DFT results

We ran r2SCAN on monoclinic Ag2AsMg2O6 (#12) and found that its bulk modulus is 87 GPa. We ran HSE06 on C16H13ClN2O3 (Cc) and found that its calculated minimum direct energy gap is 3.34 eV and its calculated band-gap energy (incl. SOC) is 3.21 eV. When monoclinic Rb2FeI4 (rubidium iron iodide) (#4) is calculated with r2SCAN+U+rVV10, the d_NN(Fe–I) is 2.64 angstrom and the d_NN(Rb–I) is 3.63 angstrom. We ran r2SCAN on hexagonal Th2IrAs2 (thorium iridium arsenide) (#194) and found that its ρλ product along the least favorable axis is 30.5 ×10⁻¹⁶ Ω m².